Calculated properties

Compound; Symmetry; Case; Theory; Remark; Result
zincblende germanium carbide; -; -; r²SCAN; -; calculated E_gap 1.90 eV
MnFe2; P-3m1; -; r²SCAN; without LO-TO splitting; highest Γ-point phonon frequency 296 cm-1
Mg2GeSiN4; Pc; -; GGA-PBEsol; -; "lattice parameter a 5.087 Å; unit-cell parameter b 5.388 Å; lattice constant c 8.278 Å; mass density 3.802 g cm⁻³; average nearest-neighbour interatomic distance 1.843 Å; β (conventional cell) 127.8 °"
Br1 I1 Rb2; P4/mmm; -; PET-MAD-S 1.6+D3(BJ) (machine-learned potential); -; "G_VRH 10.59 GPa; VRH Young's modulus 25.84 GPa; elastic stiffness coefficient c11 36.93 GPa; elastic stiffness coefficient c12 3.42 GPa; elastic stiffness coefficient c13 5.25 GPa; elastic stiffness coefficient c33 36.74 GPa"
Si4 Ta1 Ti1; F222; +1.5% uniaxial deformation along [100]; PET-OMat-S (machine-learned potential); -; volume 14.6 Å3/atom
C2 Ge2 Si3 Zr1; Cm; -; GGA-PBE; doubtful: it includes the strain energy of another functional's geometry; ΔHf 0.01 eV atom⁻¹
Al3 In1 N4; P-43m; pressurized to 1.5 GPa; GGA-PBE; -; volume 11.7 Å3/atom
Mo2 N3 Nb1; P-6; -0.75% uniaxial deformation along [0001]; r²SCAN; -; volume 11.0 Å3/atom